{"compound": "TaMnCoAl", "space_group": "F-43m", "method": "LDA", "E_f [eV/atom]": -0.43}
{"compound": "Zr2NbCo", "space_group": "I-42m", "method": "GGA-PBE", "E_f [eV/atom]": -0.12}